Formula	Space group	Case	Method	Substitution energy [eV]
trigonal Hf₆CN	P-31c	Zr on the Hf site (Zr_Hf), 1/24 substitution	hybrid DFT (HSE06)	-0.01
tetragonal TiTaAl₄	I-4m2	Sn on the Al site (Sn_Al) (next to 8 Al and 4 Ti), 1/16 substitution	DFT (PBEsol)	0.80
tetragonal Fe₃PtNi₄	I4/mmm	Ga on the Pt site (Ga_Pt), 1/4 substitution	DFT (r2SCAN)	0.26
cubic ZrAgZn₂	Fm-3m	Al on the Zn site (Al_Zn), 1/16 substitution	DFT (r2SCAN)	0.06